Computed values

1. LuCo2 in #141: PBE self-consistent anisotropy field in PBE 3.4 T, self-consistent magnetic hardness κ in PBE 1.80, self-consistent bound on the energy product in PBE 53 kJ/m³, magnetisation μ0M in PBE 0.52 T